First-principles data

* Cl-terminated Si(100)-(2×1) (initially one Cl per dimer atom) with 3.4 Cl atoms per nm² replaced by F, recoil ejection of SiF from the surface, kick along the outward normal to the group SiF as a whole, which has 3 Si-Si bonds to the surface and whose Si lies 1.93 Å below the highest atom, 1.18 nm² cell at 0 K: HSE06 on r2SCAN geometries (remark: the same calculation in r2SCAN missed its lab check on differences between elements' cohesive energies) frozen-atom removal energy (to take neutral SiF far away with every atom frozen) 6.44 eV